Calculated properties

Task: estimate the rev-vdW-DF2 result for AlGeTe3 (space group P-31m).
Answer: V/N 30.7 Å3/atom

Task: estimate the r²SCAN result for FeRhF6 (space group R-3).
Answer: V/N 12.1 Å3/atom

Task: estimate the PET-MAD-S 1.6 (machine-learned potential) result for Cs4AgAuPAs (space group Cm).
Answer: compression modulus 18 GPa

Task: estimate the HSE06 result for SrAg2Ga (space group R-3m).
Answer: minimum optical phonon frequency ω_min at the Γ point (imaginary modes negative) 44.21 1/cm

Task: estimate the PET-OMat-S+D3(BJ) (machine-learned potential) result for Al3GaInN5 (space group Imm2) (remark: without LO-TO splitting).
Answer: ω_max(Γ) 736 1/cm

Task: estimate the HSE06 result for Mg2Zn3O5 (space group R-3m).
Answer: theoretical VBM–CBM gap 3.90 eV
As measured, Zn0.6Mg0.4O (alloy, wurtzite, P63mc) has an optical gap of 4.35 eV (film, 298 K, direct-gap plot, excitonic edge, barrier layer, optical transmittance).

Q: What does rVV10 give for ordered HfTa0.5Nb0.5S2Se2 (space group C2/m)?
A: The N(E) within ~0.4 eV of EF is 0.442 states/eV per atom, the Hill shear modulus is 26.70 GPa, the isotropic Young's modulus in the Voigt–Reuss–Hill (VRH) scheme is 65.89 GPa and the Hill-averaged Poisson ratio is 0.234.

Task: estimate the r²SCAN+D4 result for Al2S2Se (space group I4_1md) (remark: doubtful: it includes the strain energy of another functional's geometry).
Answer: formation energy per atom -1.19 eV per atom

Task: estimate the PBEsol result for YNiB2 (space group Amm2) (uniaxially strained by +2.25% along [100], zero transverse strain).
Answer: N(E) within ~0.2 eV of EF 0.659 states/eV per atom, Fermi velocity averaged over the Fermi surface 2.568 10⁵ m/s, E_strained − E_unstrained 3.863 meV/atom and uniaxial stress σ (positive in tension) 4.067 GPa

Task: estimate the PET-OMAD-S (machine-learned potential) result for half-Heusler TiPtGe (space group F-43m) (+0.75% [110] uniaxial strain).
Answer: E_strained − E_unstrained 0.519 meV/atom and uniaxial stress σ (positive in tension) 1.271 GPa

Q: What does HSE06 give for ferroelectric lithium niobate?
A: The theoretical VBM–CBM gap is 5.12 eV.
In experiments on it, the optical gap is 3.78 eV.

Task: estimate the WC result for A15 V3Ge (space group Pm-3n) (-1% [001] uniaxial strain).
Answer: N(E) within ~0.2 eV of EF 1.511 states/eV per atom